crystal & space group & theory & bulk elastic modulus [GPa] & measured \\
\hline
orthorhombic CdZn4STe4 & Imm2 & Stillinger-Weber (force field) & 58 & - \\
bcc Li & - & GGA-PBEsol & 14 & bulk modulus 11.5 GPa (compressibility) \\
tetragonal In2AlGaSb4 & I-42m & PBE+D3(BJ) & 42 & - \\
monoclinic Cd2AsP3 & C2 & GGA-PBEsol & 51 & - \\
trigonal SnGe7Si4 & P3m1 & PET-MAD-S 1.6 (machine-learned potential) & 68 & - \\
CdI2-type MgCl2 & - & rev-vdW-DF2 & 23 & - \\
orthorhombic HfTa2C3 & Immm & PET-OMat-S (machine-learned potential) & 286 & - \\
orthorhombic TiPdSi2 & Pmc21 & PET-OMAD-S (machine-learned potential) & 146 & - \\
tetragonal In2PSb & P-4m2 & PET-MAD-S 1.6 (machine-learned potential) & 52 & - \\
rock-salt NaBr & Fm-3m & vdW-DF-cx & 21 & bulk modulus 19.9 GPa (298 K) \\
monoclinic Sb3Al3P2As4 & Cm & MACE-MPA-0 (machine-learned potential) & 54 & - \\
orthorhombic FeCoB2 & Amm2 & GGA-PBE & 301 & - \\